With HSE06 hybrid DFT, we obtain for Nb_Hf in glassy HfSiO4 (remark: this method failed its lab check; a learned potential made the glass) a std. dev. of the +1/0 charge transition level (above VBM, over sites) of 0.28 eV and a std. dev. of the 0/-1 charge transition level (above VBM, over sites) of 0.30 eV.

With r2SCAN+rVV10, we obtain for amorphous Sb25As5Te45S25 (remark: a learned potential made the glass) a constant-volume specific heat (harmonic approximation, 100 K) of 0.189 J/(g K), a constant-volume specific heat (harmonic approximation, 150 K) of 0.216 J/(g K), a constant-volume specific heat (harmonic approximation, 200 K) of 0.229 J/(g K), a constant-volume specific heat (harmonic approximation, 250 K) of 0.236 J/(g K), a constant-volume specific heat (harmonic approximation, 300 K) of 0.240 J/(g K) and a constant-volume specific heat (harmonic approximation, 400 K) of 0.244 J/(g K).

Calculations on interstitial Au in amorphous HfO2 (mean over sites) with HSE06 hybrid DFT (remark: this method failed its lab check; a learned potential made the glass) yield a (3+/2+) CTL above the VBM of 1.70 eV, a (3+/2+) CTL below the CBM of 3.96 eV, a (2+/+) CTL above the VBM of 1.22 eV, a (2+/+) CTL below the CBM of 4.44 eV, a (+/0) CTL above the VBM of 3.82 eV and a (+/0) CTL below the CBM of 1.83 eV.

With r2SCAN with HSE06's shift, we obtain for glassy In27.7Sn7Mg2.3Ga2O60.9 (remark: a learned potential made the glass) an index of refraction (n) for 633 nm light of 2.103.

With r2SCAN+rVV10, we obtain for glassy BC:H (11 at.% B, 56 at.% C and 33 at.% H, mass density 2.242 g cm⁻³) (remark: a learned potential made the glass) a Young's modulus E of 265.321 GPa, an average coordination number of 3.639, a mean bond distance of 1.525 angstrom, an energy of formation of 0.247 eV per atom and a pressure of 13.101 GPa.

Calculations on glassy Si15.2Al10.8P7.8O66.2 with r2SCAN+rVV10 (remark: a learned potential made the glass) yield a mass density of 2.43 g cm⁻³.

Calculations on Br_O in glassy SnO2 (average over defect sites, Fermi energy at E_v, elemental references crystalline Br2 and isolated O2 molecules) with r2SCAN meta-GGA (remark: the same calculation in HSE06 failed its lab check; a learned potential made the glass) yield a formation energy of the +1 charge state of 2.20 eV.

With r2SCAN with HSE06's shift, we obtain for glassy Hf28.8Pb4.2Si1.7O65.3 (remark: a learned potential made the glass) a computed Tauc bandgap E_g of 4.481 eV and an index of refraction (n) for 633 nm light of 2.091.

Calculations on amorphous Sn60Hf24Ga16 oxide with r2SCAN with HSE06's shift (remark: a learned potential made the glass) yield an index of refraction (n) for 633 nm light of 2.043.

With r2SCAN+rVV10, we obtain for glassy Hf0.64Sc0.28Al0.08O1.279N0.361 (remark: a learned potential made the glass; this method failed its lab check; its conductivities tend to be low) a thermal conductivity (Allen-Feldman, 600 K) of 0.971 W m⁻¹ K⁻¹.

Calculations on glassy Hf13.9Al13.5Zr8.2O64.4 with r2SCAN with HSE06's shift (remark: a learned potential made the glass) yield a computed Tauc bandgap E_g of 5.538 eV and an index of refraction (n) for 633 nm light of 1.976.

With r2SCAN meta-GGA, we obtain for melt-quenched amorphous zirconium-yttrium-copper-titanium (29 at.% Zr, 27 at.% Y, 22 at.% Cu and 22 at.% Ti) (remark: a learned potential made the glass) a constant-volume specific heat (harmonic approximation, 100 K) of 0.241 J/(g K), a constant-volume specific heat (harmonic approximation, 150 K) of 0.285 J/(g K), a constant-volume specific heat (harmonic approximation, 200 K) of 0.304 J/(g K), a constant-volume specific heat (harmonic approximation, 250 K) of 0.314 J/(g K), a constant-volume specific heat (harmonic approximation, 300 K) of 0.319 J/(g K) and a constant-volume specific heat (harmonic approximation, 400 K) of 0.325 J/(g K).

With r2SCAN+rVV10, we obtain for amorphous C54H37Si9 at 2.378 g/cm³ (remark: a learned potential made the glass; the glass is under strong stress) a pressure of 15.3 GPa.

With r2SCAN+rVV10, we obtain for glassy tin-germanium-tellurium (12 at.% Sn, 25 at.% Ge and 63 at.% Te) (remark: a learned potential made the glass; this method failed its lab check; its conductivities tend to be low) a thermal conductivity (Allen-Feldman, 600 K) of 0.150 W m⁻¹ K⁻¹.

Calculations on glassy Zr14.3La13.9Hf10.5O42.9N18.4 with r2SCAN+rVV10 (remark: a learned potential made the glass) yield a mass density of 6.81 g cm⁻³.

Calculations on glassy Al26.4Si11.3O62.3 with r2SCAN+rVV10 (remark: a learned potential made the glass; this method failed its lab check; its conductivities tend to be low) yield a thermal conductivity (Allen-Feldman, 100 K) of 0.515 W m⁻¹ K⁻¹, a thermal conductivity (Allen-Feldman, 150 K) of 0.787 W m⁻¹ K⁻¹, a thermal conductivity (Allen-Feldman, 200 K) of 0.992 W m⁻¹ K⁻¹, a thermal conductivity (Allen-Feldman, 250 K) of 1.14 W m⁻¹ K⁻¹, a thermal conductivity (Allen-Feldman, 400 K) of 1.40 W m⁻¹ K⁻¹ and a thermal conductivity (Allen-Feldman, 500 K) of 1.48 W m⁻¹ K⁻¹.

With r2SCAN+rVV10, we obtain for amorphous Sn50In18Si18Ga14 oxide (remark: a learned potential made the glass) a mass density of 5.760 g cm⁻³, a Young's modulus E of 115.514 GPa, an average number of nearest neighbors per cation of 5.406, a mean bond distance of 2.009 angstrom and an energy of formation of -2.001 eV per atom.

Calculations on glassy Si29.6Ta5.6O48N16.8 with HSE06 hybrid DFT (remark: a learned potential made the glass) yield a computed E_gap (incl. tail states) of 3.480 eV.

Calculations on glassy germanium-antimony-tellurium-sulfur (34 at.% Ge, 13 at.% Sb, 23 at.% Te and 30 at.% S) with r2SCAN+rVV10 (remark: a learned potential made the glass; this method failed its lab check; its conductivities tend to be low) yield an Allen-Feldman thermal conductivity at 300 K of 0.179 W m⁻¹ K⁻¹ and a D_th at 300 K of 0.129 mm²/s.

With HSE06 hybrid DFT, we obtain for O_i in glassy ZnSnO3 (remark: this method missed its lab check; a learned potential made the glass) a standard deviation of the vertical -2 → -1 trap level above the valence band edge, taken over sites of 0.11 eV.

Calculations on glassy Si29.6Zn5.6O64.8 with r2SCAN+rVV10 (remark: a learned potential made the glass) yield a mass density of 2.566 g cm⁻³, a Young's modulus E of 68.452 GPa, an average number of nearest neighbors per cation of 3.948, a mean bond distance of 1.669 angstrom and an energy of formation of -2.793 eV per atom.

With r2SCAN+rVV10, we obtain for glassy Ge10.7Ti8.8Si7.8Ta5.2O67.5 (remark: a learned potential made the glass) a constant-volume specific heat (harmonic approximation, 500 K) of 0.611 J/(g K) and a constant-volume specific heat (harmonic approximation, 600 K) of 0.640 J/(g K).

Calculations on glassy germanium-silicon-selenium (16 at.% Ge, 19 at.% Si and 65 at.% Se) with r2SCAN+rVV10 (remark: a learned potential made the glass) yield a mass density of 3.667 g cm⁻³, a Young's modulus E of 13.523 GPa, an average coordination number of 2.683, a mean bond distance of 2.332 angstrom and an energy of formation of -0.312 eV per atom.

Calculations on glassy Al20Si11.5Hf9.4O33.7N25.4 with r2SCAN+rVV10 (remark: a learned potential made the glass; this method failed its lab check; its conductivities tend to be low) yield a thermal conductivity (Allen-Feldman, 100 K) of 0.376 W m⁻¹ K⁻¹, a thermal conductivity (Allen-Feldman, 150 K) of 0.584 W m⁻¹ K⁻¹, a thermal conductivity (Allen-Feldman, 200 K) of 0.748 W m⁻¹ K⁻¹, a thermal conductivity (Allen-Feldman, 250 K) of 0.871 W m⁻¹ K⁻¹, a thermal conductivity (Allen-Feldman, 400 K) of 1.09 W m⁻¹ K⁻¹ and a thermal conductivity (Allen-Feldman, 500 K) of 1.16 W m⁻¹ K⁻¹.

Calculations on melt-quenched amorphous cobalt-tantalum-zirconium (91 at.% Co, 5 at.% Ta and 4 at.% Zr) with r2SCAN meta-GGA (remark: a learned potential made the glass; some cells are partly ordered) yield a constant-volume specific heat (harmonic approximation, 100 K) of 0.215 J/(g K), a constant-volume specific heat (harmonic approximation, 150 K) of 0.285 J/(g K), a constant-volume specific heat (harmonic approximation, 200 K) of 0.319 J/(g K), a constant-volume specific heat (harmonic approximation, 250 K) of 0.338 J/(g K), a constant-volume specific heat (harmonic approximation, 300 K) of 0.349 J/(g K) and a constant-volume specific heat (harmonic approximation, 400 K) of 0.360 J/(g K).

Calculations on glassy Hf11.1Y10.4Zr9.3Al5O64.1 with r2SCAN+rVV10 (remark: a learned potential made the glass) yield a mass density of 6.41 g cm⁻³.

Calculations on glassy Si17Ge7.5Ti7.5Ba2O66 with r2SCAN meta-GGA (remark: a learned potential made the glass) yield a static k value of 7.091.

With r2SCAN+rVV10, we obtain for glassy germanium-silicon-tellurium-selenium (44 at.% Ge, 21 at.% Si, 23 at.% Te and 12 at.% Se) (remark: a learned potential made the glass; this method failed its lab check; its conductivities tend to be low) a thermal conductivity (Allen-Feldman, 600 K) of 0.199 W m⁻¹ K⁻¹.

With r2SCAN+rVV10, we obtain for amorphous Si60Mg40 oxynitride with 51% N (remark: a learned potential made the glass) a mass density of 2.926 g cm⁻³, a Young's modulus E of 158.593 GPa, an average number of nearest neighbors per cation of 4.272, a mean bond distance of 1.870 angstrom and an energy of formation of -2.006 eV per atom.

Calculations on glassy arsenic-selenium-sulfur (22 at.% As, 49 at.% Se and 29 at.% S) with r2SCAN+rVV10 (remark: a learned potential made the glass) yield an average Born effective charge of As of 1.66 e, an average Born effective charge of S of -0.77 e and an average Born effective charge of Se of -0.33 e.

Calculations on glassy Zr18.2Nb8.3Al6.6O66.9 with r2SCAN+rVV10 (remark: a learned potential made the glass) yield a constant-volume specific heat (harmonic approximation, 500 K) of 0.596 J/(g K) and a constant-volume specific heat (harmonic approximation, 600 K) of 0.619 J/(g K).

With r2SCAN+rVV10, we obtain for glassy Hf31.8Si4.8O43.7N19.7 (remark: a learned potential made the glass) an average Born effective charge of Hf of 4.90 e, an average Born effective charge of N of -3.08 e, an average Born effective charge of O of -2.57 e and an average Born effective charge of Si of 3.51 e.